First-principles data

Ni3Cu3Sn2 (Amm2), under biaxial strain of +1.2% in the (001) plane by MACE-MPA-0 (machine-learned potential) -> strain energy per atom 2.271 meV atom⁻¹, direction-averaged in-plane stress σip (positive for tension) 2.181 GPa
Ga6AsSb5 (Cm), under biaxial strain of +1% in the (001) plane, other dimensions fixed by PBEsol -> strain energy per atom 1.938 meV atom⁻¹, direction-averaged in-plane stress σip (positive for tension) 1.241 GPa
W2TiReS8 (P3m1), -1% uniaxial strain along [11-20] by PBE+D3(BJ) -> strain energy per atom 1.032 meV atom⁻¹, axial stress under uniaxial loading (tensile positive) -1.661 GPa
TaNb3AsP3 (Cm), under biaxial strain of +1% in the (001) plane by CHGNet 0.3.0 (machine-learned potential) -> strain energy per atom 1.256 meV atom⁻¹, direction-averaged in-plane stress σip (positive for tension) 1.175 GPa